Computed values

* gas-phase abstraction Rh(acac)(cod) + CH3 → Rh(cyclo[CH2CH2CHCHCH2CHCHCH])(acac) + CH4, acac: acetylacetonate, cod: 1,5-cyclooctadiene: r2SCAN-D4//ωB97X-D3(BJ) (remark: the same calculation in ωB97M-V missed its lab check on transition metals' reaction enthalpies) ΔH of reaction at 298 K -67.1 kJ/mol
* Σ43 (335)[1-10] symmetric tilt grain boundary in fcc Cu, elongated perpendicular to the interface at 0 K, in-plane lattice constrained, 44-site bicrystal, least width 2.5 Å, interfaces separated by 12 Å, 450 eV cutoff: RPBE (remark: not checked against measurements; the cell's two boundaries interact; usually a few % past an instability) ideal strength in tension, taken as the highest normal stress 13.6 GPa